Computed values

r2SCAN meta-GGA gives BiC2Pb3Y8 (Amm2) (+1.6% biaxial strain in the (001) plane) an average DOS within approximately ±0.4 eV of the Fermi level of 0.422 states/eV per atom, an E_strain of 6.622 meV atom⁻¹ and a half-trace of the in-plane stress tensor (compression negative) of 2.407 GPa.